First-principles data

Crystal & Symmetry & Case & Method & Remark & Result \\
\hline
Ba2Al3Sn & Pmm2 & on the lattice of Ba2Ga3Sn & N12 & - & average DOS within approximately ±0.2 eV of the Fermi level 0.567 states/eV per atom \\
Zr₂Lu₃N₄ & No. 164 & - & LAK & - & average DOS within approximately ±0.2 eV of the Fermi level 0.391 states/eV per atom \\
Zr3Zn & Pm-3n & - & WC & - & average DOS within approximately ±0.2 eV of the Fermi level 0.919 states/eV per atom \\
AuPt₂Hf & No. 139 & (001) biaxial strain, ε = +1% & DFT (LDA) & - & average DOS within approximately ±0.2 eV of the Fermi level 0.281 states/eV per atom; mean Fermi velocity ⟨v_F⟩ 6.934 10⁵ m/s; total energy per atom referenced to zero strain 2.766 meV per atom; mean biaxial stress (tension positive) 2.898 GPa \\
PtRh₂W₃ & No. 123 & - & HSE12s & - & average DOS within approximately ±0.2 eV of the Fermi level 0.358 states/eV per atom \\
4H-Ag & P63/mmc & -2.4% uniaxial strain along [11-20] & DFT-PBEsol & - & average DOS within approximately ±0.2 eV of the Fermi level 0.272 states/eV per atom; mean Fermi velocity ⟨v_F⟩ 13.59 10⁵ m/s; σ (uniaxial, tension positive) -2.579 GPa \\
cadmium germanium nitride (CdGeN₂) & No. 160 & in the ZnGeN₂ lattice & rev-vdW-DF2 & - & average DOS within approximately ±0.2 eV of the Fermi level 0.096 states/eV per atom \\
Ga₃AgBa & No. 107 & (001) in-plane biaxial strain of +2.4%, no out-of-plane cell relaxation & BLYP & - & average DOS within approximately ±0.2 eV of the Fermi level 0.520 states/eV per atom; total energy per atom referenced to zero strain 6.122 meV per atom; mean biaxial stress (tension positive) 1.617 GPa \\
Ba4MgIn & P4/mmm & - & DFT-PBEsol & doubtful & average DOS within approximately ±0.2 eV of the Fermi level 0.856 states/eV per atom \\
GaIr₂Hf & No. 139 & (001) in-plane biaxial strain of -2.4%, no out-of-plane cell relaxation & TM & - & average DOS within approximately ±0.2 eV of the Fermi level 0.237 states/eV per atom; mean Fermi velocity ⟨v_F⟩ 8.758 10⁵ m/s \\
BiPb₂Be₂Sb₃ & No. 5 & - & SCAN & - & average DOS within approximately ±0.2 eV of the Fermi level 0.141 states/eV per atom \\
AlGa₅Ag₂ & No. 139 & - & DFT-PBEsol & - & average DOS within approximately ±0.2 eV of the Fermi level 0.403 states/eV per atom; stiffness matrix element C11 74.11 GPa; stiffness matrix element C12 83.44 GPa; stiffness matrix element C13 62.13 GPa; stiffness matrix element C33 105.4 GPa; stiffness matrix element C44 -4.38 GPa \\